Within r²SCAN+rVV10, Cu(110) slab, initially bare, with Cl surface coverage of 2.8 atoms per square nanometre (0.72 nm² cell) is found to have a ⟨q_Bader⟩, added Cl, CN_Cu = 2 of -0.54 e and an average Cl-Cu distance for added Cl with 2 bonded Cu neighbors of 2.228 Å.

initially bare amorphous InGaZnO4, after replacing 1.7 O per nm² by S (1.16 nm² cell) was studied in r²SCAN+rVV10 (remark: one patch of a glass that a learned potential made), where its ⟨q_Bader⟩, added S, CN_Ga = 2 equals -0.86 e and its average S-Ga distance for added S with 2 bonded Ga neighbors equals 2.222 Å.

Within r²SCAN+rVV10, initially bare Al(110), after adsorbing 1.1 Br per nm² (0.90 nm² cell) is found to have a ⟨q_Bader⟩, added Br, CN_Al = 1 of -0.81 e and an average Br-Al distance for added Br with 1 bonded Al neighbors of 2.316 Å.

Within r²SCAN+rVV10, a rearranged form of hydroxylated hexagonal La2O3(0001), with OH, after replacing 7.5 OH per nm² by Cl (1.20 nm² cell) (remark: a rebuilt layer, which a real surface needn't reach) is found to have a ⟨q_Bader⟩, added Cl, CN_La = 3 of -0.73 e and an average Cl-La distance for added Cl with 3 bonded La neighbors of 2.936 Å.

Within r²SCAN+rVV10, a restructured amorphous Al2O3 surface bearing OH groups following uptake of 7.2 HCl per nm² (1.11 nm² cell) (remark: a rebuilt layer, which a real surface needn't reach; one patch of a glass that a learned potential made) is found to have a ⟨q_Bader⟩, added Cl, CN_Al = 1 of -0.79 e and an average Cl-Al distance for added Cl with 1 bonded Al neighbors of 2.230 Å.

Si(110), with one H on each top Si atom, after replacing 2.4 H per nm² by F (1.25 nm² cell) was studied in r²SCAN+rVV10, where its ⟨q_Bader⟩, added F, CN_Si = 1 equals -0.88 e and its average F-Si distance for added F with 1 bonded Si neighbors equals 1.618 Å.

Within r²SCAN+rVV10, initially bare GaN(10-10), after adsorbing 4.1 HCl per nm² (0.99 nm² cell) is found to have a ⟨q_Bader⟩, added H, CN_N = 1 of 0.41 e and an average H-N distance for added H with 1 bonded N neighbors of 1.024 Å.

the clean (110) surface of InP following HCl adsorption to a coverage of 4.1 molecules/nm² (1.47 nm² cell) was studied in r²SCAN+rVV10, where its ⟨q_Bader⟩, added H, CN_P = 1 equals -0.43 e and its average H-P distance for added H with 1 bonded P neighbors equals 1.413 Å.